When In3GaP2Bi2 (space group No. 38) is calculated with r2SCAN meta-GGA, the formation energy is -0.12 eV/atom.

When FeZn6Ga6 (space group No. 12) is calculated with DFT-LDA (remark: doubtful: it includes the strain energy of another functional's geometry), the formation energy is 0.01 eV/atom.

We ran HSE06 hybrid DFT on ZrNb4 (space group No. 12) and found that its formation energy is 0.08 eV/atom.

When BaPbAl4O8 (space group Pm) is calculated with SevenNet-l3i5 (machine-learned potential), the formation energy is -2.78 eV/atom.

When Zr2IrCo3 (space group No. 166) is calculated with PET-OMat-S (machine-learned potential), the formation energy is -0.48 eV/atom.

When Ba2AlSnP (space group No. 11) is calculated with SevenNet-0 (machine-learned potential), the formation energy is -0.83 eV/atom.

When TiRuCo2Si5 (space group P3m1) is calculated with DFT (PBEsol), the formation energy is -0.52 eV/atom.

When ScPd3B (space group No. 221) is calculated with DFT (PBEsol), the formation energy is -0.56 eV/atom.

We ran DFT (PBEsol) on InAl7N2Sb6 (space group No. 25) and found that its formation energy is -0.05 eV/atom.

We ran vdW-DF-C09 on HfTiVS6 (space group No. 156) (remark: doubtful: it includes the strain energy of another functional's geometry) and found that its formation energy is -1.58 eV/atom.

When Ba4PtOI2 (space group No. 10) is calculated with HSE06 hybrid DFT (remark: doubtful: it includes the strain energy of another functional's geometry), the formation energy is -1.63 eV/atom.

We ran DFT-LDA on Zr2NiRu (space group Pmc21) (remark: doubtful: it includes the strain energy of another functional's geometry) and found that its formation energy is -0.46 eV/atom.

When Sb2Ga2SSe5 (space group No. 8) is calculated with rev-vdW-DF2, the formation energy is -0.37 eV/atom.

We ran HSE06 hybrid DFT on WFeIr6 (space group P4/mmm) and found that its formation energy is -0.36 eV/atom.

We ran DFT (PBEsol) on TaCoSi (space group No. 216) and found that its formation energy is -0.67 eV/atom.

We ran PET-OMat-S (machine-learned potential) on MgZn6Se5Te2 (space group R3m) and found that its formation energy is -0.67 eV/atom.

When Hf4Ni3 (space group No. 191) is calculated with r2SCAN meta-GGA, the formation energy is -0.24 eV/atom.

We ran optB88-vdW on C14H18Ag2Cl4P2 (space group No. 12) (remark: doubtful: it includes the strain energy of another functional's geometry) and found that its formation energy is -0.11 eV/atom.

When Hf2NbAl (space group No. 63) is calculated with PET-OMat-S (machine-learned potential), the formation energy is -0.22 eV/atom.

When TaWN2 (space group No. 164) is calculated with revTPSS, the formation energy is -0.60 eV/atom.

We ran vdW-DF-cx on Nb2N (space group I41/amd) (remark: doubtful: it includes the strain energy of another functional's geometry) and found that its formation energy is -1.14 eV/atom. Measurements on Nb2N (phase not stated) find a formation enthalpy of -248.6 kJ/mol (298 K).

We ran SevenNet-0 (machine-learned potential) on La4Ni8CuAgSb6 (space group No. 121) and found that its formation energy is -0.62 eV/atom.

When CsRbLiSb (space group No. 11) is calculated with DFT (PBEsol), the formation energy is -0.47 eV/atom.

When HfTi2SnS8 (space group No. 156) is calculated with DFT-LDA (remark: doubtful: it includes the strain energy of another functional's geometry), the formation energy is -1.24 eV/atom.